DFT results

crystal & symmetry & functional & result \\
\hline
cubic MgSc2Te4 & Fd-3m, #227 & r²SCAN+rVV10 & mean Bader basin volume (Mg) 7.6 Å³; mean Bader basin volume (Sc) 11.9 Å³; mean Bader basin volume (Te) 46.9 Å³ \\
monoclinic Ce2CoNi2 & C2/m, #12 & r²SCAN & electrons per atom (filled shells, Ni 3d) 8.7; band centre from the Fermi level (filled shells, Ni 3d) -2.37 eV \\